Calculated properties

## OsRe₂V₅ThLu₇B₃₂ [Pm, No. 6]
DFT-HSE06 results
crystal density: 9.12 g/cm³
ΔE vs. competing phases: 6 meV per atom

## SnAg₃Ge₃SiP₆ [I222, No. 23]
r2SCAN+rVV10 results
cell volume per atom: 20.1 Å³ per atom

## NpB₄ (neptunium tetraboride) [P4/mbm, No. 127]
DFT-r2SCAN results
cell volume per atom: 10.3 Å³ per atom

## IrNaSe₂ [Fd3̄m, No. 227], (1 0 0) surface
r2SCAN+rVV10 results
surface energy: 0.78 J/m^2

## Cd₃SeS₂ [Fdd2, No. 43]
DFT-r2SCAN results
ion-clamped dielectric constant (r²SCAN): 5.83

## SnZrO₄ [Cmmm, No. 65], (0 1 0) surface
DFT-r2SCAN results
ionization potential: 7.68 eV

## V₅B₆ [Cmmm, No. 65]
DFT-r2SCAN results
cell volume per atom: 8.6 Å³ per atom

## Rb₂W₃O₁₂Te [P31c, No. 159], (101̄0) surface
DFT-r2SCAN results
surface energy: 0.44 J/m^2

## CaSi₃F [P3̄m1, No. 164]
DFT-r2SCAN results
cell volume per atom: 18.9 Å³ per atom

## NiFe₃ [P4/mmm, No. 123]
DFT-r2SCAN results
formation energy per atom: -0.02 eV per atom

## TiSiSe [P4/nmm, No. 129], ISPIN = 1
DFT-r2SCAN results
crystal density: 4.90 g/cm³
E_coh per atom: 4.90 eV per atom
DOS(E_F): 0.226 per eV per atom

## MgHfTeO6 [P42nm]
DFT-r2SCAN results
net magnetic moment μ: 0.00 μB/atom

## Re₂Zr₁₃ [I4/m, No. 87]
r2SCAN, for the best-conducting or the mean polarisation results
remark: above a zero of ε1 at 2.07 eV that is too damped to count
energy of the first plasmon for the polarisation of highest conductivity or averaged over polarisations: 16.94 eV

## Al₄Pt₂PbO₁₁ [P6₃mc, No. 186]
DFT-r2SCAN results
elastic shear modulus: 97.3 GPa
Young's modulus: 247 GPa

## NbAs₂Se₂ [R3̄m, No. 166]
rev-vdW-DF2 results
formation energy per atom: -0.49 eV per atom

## VTa₅C₃ [P31m, No. 157]
DFT-r2SCAN results
bulk elastic modulus: 263 GPa

## Al₂ZnGeSb₄ [Pmn2₁, No. 31]
Boltzmann equation in r2SCAN+rVV10 results
proportion of κ_L due to wave-like phonon tunnelling at 300 K (Boltzmann equation, r2SCAN): 0.39 %
κ_L,max/κ_L,min at 300 K (r2SCAN, BTE): 1.08
minimum over directions of the lattice thermal conductivity κ_l at 300 K from r2SCAN Boltzmann transport: 21.58 W/m·K
mean relative spectral width of the phonon modes at 300 K from Boltzmann transport theory at the r²SCAN level: 0.58 %
average κ_lat (r2SCAN+vdW, 300 K): 22.4 W/m·K

## IrLi₂F [P6₃/mmc, No. 194]
r2SCAN+rVV10 results
cell volume per atom: 10.4 Å³ per atom

## NpGd₂O₆ [Immm, No. 71]
r2SCAN+U results
bulk elastic modulus: 179 GPa

## NF₃ (trifluoramine) [Fd3̄, No. 203]
rev-vdW-DF2 results
crystal density: 1.61 g/cm³
ΔE vs. competing phases: 9 meV per atom

## PdBa₆Na₂ [Fm3̄m, No. 225]
optB86b-vdW results
crystal density: 3.47 g/cm³
ΔE vs. competing phases: 36 meV per atom
DOS(E_F): 0.95 per eV per atom

## OsW₂N [P6₃/mmc, No. 194]
DFT-r2SCAN results
cell volume per atom: 12.6 Å³ per atom

## ZrTiO₄ (zirconium titanate) [P2₁, No. 4]
r2SCAN+rVV10 results
net magnetic moment μ: 0.00 μB/atom

## Ca₂NaC₆S₂ [R3m, No. 160]
DFT-r2SCAN results
crystal density: 2.35 g/cm³
E_coh per atom: 6.03 eV per atom
DOS(E_F): 0.149 per eV per atom

## ZnTiN₂ (zinc titanium nitride) [P4̄m2, No. 115]
DFT-r2SCAN results
calculated band-gap energy: 1.86 eV

## CaAl₂O₄ (calcium monoaluminate) [P2₁, No. 4]
DFT-r2SCAN results
total (electronic + ionic) dielectric constant: 8.7

## CdMg₃Te₄ [P4̄m2, No. 115]
r2SCAN+rVV10, for one domain at 0 K results
magnitude of the longitudinal piezoelectric coefficient d_33 along c: 0.0 pC/N

## V₂CoNa₂KO₈ [P3̄, No. 147]
r2SCAN+rVV10 results
net magnetic moment μ: 0.00 μB/atom

## Nb2Ga3Al5Si2 [P321]
DFT-PBEsol results
bulk elastic modulus: 119 GPa

## LiSnB6 [Cmce]
r2SCAN+rVV10 results
cell volume per atom: 10.1 Å³ per atom

## Al₂PdRh [Fm3̄m, No. 225], (1 1 1) surface
DFT-r2SCAN results
electron work function: 4.58 eV

## SnBe₄As₁₁ [C2/m, No. 12]
DFT-HSE06 results
calculated band-gap energy: 0.49 eV